Computed values

Zn3Pt (I4/mmm) was studied in r2SCAN, where its resistivity times mean free path, ρλ (in the basal plane) equals 9.997 10⁻¹⁶ Ω m² and its resistivity times mean free path, ρλ (along c) equals 17.09 10⁻¹⁶ Ω m².

Within PBEsol, Sc2Cd2C (R-3m) is found to have a resistivity times mean free path, ρλ (in the basal plane) of 12.91 10⁻¹⁶ Ω m², a resistivity times mean free path, ρλ (along c) of 20.52 10⁻¹⁶ Ω m², a Poisson's ratio (Hill average) of 0.298, a longitudinal speed of sound in a polycrystal of 4.508 km/s, a transverse speed of sound in a polycrystal of 2.419 km/s and an elastic Debye temperature of 304.6 K.

Within r2SCAN, fluorite-type cobalt disilicide (Fm-3m) ((111) in-plane biaxial strain of +1%) is found to have a resistivity times mean free path, ρλ (in the basal plane) of 9.425 10⁻¹⁶ Ω m², a resistivity times mean free path, ρλ (along c) of 9.344 10⁻¹⁶ Ω m², an energy relative to the unstrained cell of 2.910 meV/atom and a mean in-plane stress, positive in tension of 3.691 GPa.

RhCa2N2 (I4/mmm) was studied in PBEsol, where its resistivity times mean free path, ρλ (in the basal plane) equals 17.75 10⁻¹⁶ Ω m², its resistivity times mean free path, ρλ (along c) equals 11.74 10⁻¹⁶ Ω m², its Poisson's ratio (Hill average) equals 0.273, its longitudinal speed of sound in a polycrystal equals 5.916 km/s, its transverse speed of sound in a polycrystal equals 3.308 km/s and its elastic Debye temperature equals 440.8 K.

trigonal BaSi2 (P-3m1) was studied in r2SCAN, where its resistivity times mean free path, ρλ (in the basal plane) equals 25.85 10⁻¹⁶ Ω m² and its resistivity times mean free path, ρλ (along c) equals 33.58 10⁻¹⁶ Ω m².

Within PBEsol, TiLaSiGe2 (I-4m2) is found to have a resistivity times mean free path, ρλ (in the basal plane) of 15.79 10⁻¹⁶ Ω m², a resistivity times mean free path, ρλ (along c) of 23.51 10⁻¹⁶ Ω m², a Poisson's ratio (Hill average) of 0.278, a longitudinal speed of sound in a polycrystal of 5.006 km/s, a transverse speed of sound in a polycrystal of 2.777 km/s and an elastic Debye temperature of 343.3 K.

Within r2SCAN, NiLaSc2 (P4mm) is found to have a resistivity times mean free path, ρλ (in the basal plane) of 12.58 10⁻¹⁶ Ω m² and a resistivity times mean free path, ρλ (along c) of 24.20 10⁻¹⁶ Ω m².

Rh2RuLaB (P4/mmm) was studied in PBEsol, where its resistivity times mean free path, ρλ (in the basal plane) equals 12.17 10⁻¹⁶ Ω m², its resistivity times mean free path, ρλ (along c) equals 8.660 10⁻¹⁶ Ω m², its Poisson's ratio (Hill average) equals 0.302, its longitudinal speed of sound in a polycrystal equals 5.498 km/s, its transverse speed of sound in a polycrystal equals 2.927 km/s and its elastic Debye temperature equals 394.4 K.

ZnAg2Au (I-4m2) (in the unit cell of AuCu2Zn) was studied in r2SCAN, where its resistivity times mean free path, ρλ (in the basal plane) equals 8.225 10⁻¹⁶ Ω m² and its resistivity times mean free path, ρλ (along c) equals 7.044 10⁻¹⁶ Ω m².

Zr3C2 (R3m) was studied in PBEsol, where its resistivity times mean free path, ρλ (in the basal plane) equals 20.33 10⁻¹⁶ Ω m², its resistivity times mean free path, ρλ (along c) equals 53.87 10⁻¹⁶ Ω m², its Poisson's ratio (Hill average) equals 0.310, its longitudinal speed of sound in a polycrystal equals 5.983 km/s, its transverse speed of sound in a polycrystal equals 3.137 km/s and its elastic Debye temperature equals 420.5 K.

TiScSi (P4/nmm) was studied in PBEsol, where its resistivity times mean free path, ρλ (in the basal plane) equals 12.74 10⁻¹⁶ Ω m², its resistivity times mean free path, ρλ (along c) equals 50.39 10⁻¹⁶ Ω m² and its Poisson's ratio (Hill average) equals 0.295.

Within r2SCAN, ZnNiSb2 (P-3m1) (on the lattice of AuNiSb2) is found to have a resistivity times mean free path, ρλ (in the basal plane) of 14.74 10⁻¹⁶ Ω m² and a resistivity times mean free path, ρλ (along c) of 14.35 10⁻¹⁶ Ω m².

CuWNbTa (P4mm) was studied in r2SCAN, where its resistivity times mean free path, ρλ (in the basal plane) equals 9.347 10⁻¹⁶ Ω m² and its resistivity times mean free path, ρλ (along c) equals 8.233 10⁻¹⁶ Ω m².

Within PBEsol, ScTiCu (P4/nmm) is found to have a resistivity times mean free path, ρλ (in the basal plane) of 7.909 10⁻¹⁶ Ω m², a resistivity times mean free path, ρλ (along c) of 18.54 10⁻¹⁶ Ω m², a Poisson's ratio (Hill average) of 0.323, a longitudinal speed of sound in a polycrystal of 5.422 km/s, a transverse speed of sound in a polycrystal of 2.774 km/s and an elastic Debye temperature of 361.2 K.

TiN (titanium nitride) ((001) in-plane biaxial strain of +0.5%) was studied in r²SCAN+D3(BJ), where its resistivity times mean free path, ρλ (in the basal plane) equals 6.051 10⁻¹⁶ Ω m², its resistivity times mean free path, ρλ (along c) equals 5.971 10⁻¹⁶ Ω m², its energy relative to the unstrained cell equals 1.097 meV/atom and its mean in-plane stress, positive in tension equals 3.592 GPa.

Within PBEsol, ZrTiPd (P4/mmm) is found to have a resistivity times mean free path, ρλ (in the basal plane) of 11.96 10⁻¹⁶ Ω m², a resistivity times mean free path, ρλ (along c) of 18.27 10⁻¹⁶ Ω m², a Poisson's ratio (Hill average) of 0.347, a longitudinal speed of sound in a polycrystal of 5.182 km/s, a transverse speed of sound in a polycrystal of 2.510 km/s and an elastic Debye temperature of 323.4 K.